Crystal	Space group	Case	Theory	Result
ordered Mg0.5Cd0.25Zn0.25O	Cm	-	EV93	mean high-frequency relative permittivity 3.644; mean long-wavelength refractive index 1.909
PbGeAs2	I-42d	-	PBEsol	E_form 0.1 eV per atom
ordered CdS0.25Se0.5Te0.25	P-4m2	-	GLLB-SC	effective mass of electrons 0.10 mₑ
ordered In0.2Al0.8Sb0.2As0.8	R3m	-	vdW-DF3-opt1	atomic volume 25 Å³/atom
half-Heusler IrSnTa	-	-	PBEsol	K_0 200 GPa
Al6As5P	P-4m2	at a pressure of 4 GPa	PBEsol	atomic volume 21 Å³/atom
Al2CO	P-4m2	+3% biaxial strain in the (001) plane	revM11	theoretical smallest direct gap 7.970 eV
Ga4Sb3P	P-43m	-	LDA	near-Fermi-level density of states (DOS, window half-width ≈ 0.4 eV) 0.052 states/eV per atom; mixing energy relative to GaP and GaSb in the F-43m structure 42.74 meV atom⁻¹